Simulation summary

With DFT (LDA), we obtain for La3Mg2Ga [P-3m1] (using the La3In2Ga cell parameters) an electronic density of states near the Fermi level (within about 0.2 eV) of 0.925 states/eV per atom.